Simulation summary

| Formula | Functional | Remark | Result |
|---|---|---|---|
| single Cr adatom at a close-packed step on vicinal Rh(100) | RPBE | the same calculation in r2SCAN+rVV10 missed its lab check on barriers; functionals disagree on its spin | upper-terrace diffusion barrier (hopping) 0.666 eV; ledge diffusion barrier, hopping at the foot of the step 0.512 eV; step-down diffusion barrier via the hopping mechanism, relative to the upper-edge site 0.949 eV; step-edge (Ehrlich–Schwoebel) barrier for interlayer hopping, descent saddle minus terrace saddle 0.400 eV; push-out barrier for step descent, from the upper edge 0.615 eV; Ehrlich-Schwoebel (ES) barrier, exchange mechanism, as descent saddle minus terrace saddle 0.067 eV |
| single Fe atom adsorbed at an A-type, square-microfaceted step of Au(111) | PBEsol | the same calculation in r2SCAN+rVV10 missed its lab check on barriers; the adatom is metastable, as it's lower once it enters or rearranges the surface | upper-terrace diffusion barrier (hopping) 0.102 eV; ledge diffusion barrier, hopping at the foot of the step 0.673 eV; step-down diffusion barrier via the hopping mechanism, relative to the upper-edge site 0.576 eV; step-edge (Ehrlich–Schwoebel) barrier for interlayer hopping, descent saddle minus terrace saddle 0.408 eV; push-out barrier for step descent, from the upper edge 0.040 eV; Ehrlich-Schwoebel (ES) barrier, exchange mechanism, as descent saddle minus terrace saddle -0.128 eV |
| isolated Rh adatom at the B-type step (triangular microfacet) on Ir(111) | r2SCAN+rVV10 | this method missed its lab check on barriers; the program warned about an electronic state | upper-terrace diffusion barrier (hopping) 0.238 eV; ledge diffusion barrier, hopping at the foot of the step 0.735 eV; step-down diffusion barrier via the hopping mechanism, relative to the upper-edge site 0.486 eV; push-out barrier for step descent, from the upper edge 0.796 eV |
| isolated Al adatom at the B-type step (triangular microfacet) on Os(0001) | RPBE | the same calculation in r2SCAN+rVV10 missed its lab check on barriers | upper-terrace diffusion barrier (hopping) 0.236 eV; ledge diffusion barrier, hopping at the foot of the step 0.185 eV; step-down diffusion barrier via the hopping mechanism, relative to the upper-edge site 0.317 eV; step-edge (Ehrlich–Schwoebel) barrier for interlayer hopping, descent saddle minus terrace saddle 0.231 eV |